DFT results

According to DFT (PBEsol), Ti in P6/mmm (-2.4% uniaxial strain along [1-100]) has an average electron speed at the Fermi level of 2.338 10⁵ m/s, a strain-induced change in total energy of 4.783 meV per atom and a uniaxial normal stress (compression negative) of -3.878 GPa.
According to r2SCAN-L, yttrium scandium indium nitride (YSc4InN6) in P-3m1 has a calculated lowest direct band-gap energy E_dir of 1.422 eV.
According to DFT (r2SCAN), K3Cd2Cl7 in I4/mmm has a volume of 29.0 Å³ per atom.
According to hybrid DFT (HSE06), Ti2NiPt in P4mm has a ΔHf of -0.57 eV atom⁻¹.
At the DFT (PBEsol) level, Ga7NSb6 in I-4m2 (on the lattice of Ga7NAs6) (remark: without LO-TO splitting) shows a highest Γ-point phonon frequency of 402 cm-1.
At the DFT (LDA) level, InHCl in I4/mmm shows a ΔHf of -0.64 eV atom⁻¹.
At the PBEsol+D3 level, In3GaSe2S2 in R3m (+2% biaxial strain in the (0001) plane) shows a volume of 26.0 Å³ per atom.
At the DFT (r2SCAN) level, Be3ZnSeTe3 in R3m (remark: without LO-TO splitting) shows a highest Γ-point phonon frequency of 529 cm-1.